DFT results

Task: estimate the GFN1-xTB (tight binding) result for In4AlN5 in R3m, rhombohedral.
Answer: volume 16.4 Å³ per atom

Q: What does PET-OMat-S+D3(BJ) (machine-learned potential) give for Cs2SCl4Br2 in I4/mmm, tetragonal?
A: The lowest optical phonon at the zone centre (negative if imaginary) is 44.91 cm⁻¹.

Q: What does PBEsol give for TaPdAl in I4mm, tetragonal?
A: The lowest optical phonon at the zone centre (negative if imaginary) is 123.5 cm⁻¹, the resistivity from phonons at 300 K (in the basal plane) is 14.27 μΩ cm, the resistivity from phonons at 300 K (along c) is 15.52 μΩ cm, the electron-phonon coupling constant λ is 0.210 and the electrons' mean free path at 300 K is 14.00 nm.

Q: What does r2SCAN give for YNiSi2 in Amm2, orthorhombic?
A: The formation energy is -0.47 eV per atom.

Q: What does HSE06 give for WMoRuNi in P-1, triclinic?
A: The volume is 13.6 Å³ per atom.

Q: What does r²SCAN+rVV10 give for L12 Pt3Ni?
A: The volume is 14.2 Å³ per atom.

Task: estimate the HSE06 result for BaSrAgBi in F-43m, cubic (pressurized to 4 GPa).
Answer: calculated band gap 0.16 eV

Q: What does DD-r²SCANH give for Ba3STe2 in I4/mmm, tetragonal?
A: The calculated band gap is 2.85 eV.

Experimentally, GaS (P63/mmc) has a refractive index of 2.715 (at 633 nm). Experimentally, GaS (hexagonal, P63/mmc) has an electronic permittivity of 6.7 (in the basal plane).
Q: What does r2SCAN give for gallium monosulfide in Pnnm, orthorhombic?
A: The lowest optical phonon at the zone centre (negative if imaginary) is 67.61 cm⁻¹, the mean electronic relative permittivity is 6.339 and the long-wavelength refractive index (mean over directions) is 2.518.

Q: What does WC give for PbLaS2F in P4/nmm (remark: doubtful: the gap is so narrow that the bands may be crossed or inverted)?
A: The calculated smallest direct gap is 0.572 eV.

Task: estimate the PBEsol result for NaAgTe in F-43m, cubic.
Answer: formation energy -0.43 eV per atom

Q: What does PBEsol give for CaCrOSe in Pmn21?
A: The calculated band gap is 0.00 eV.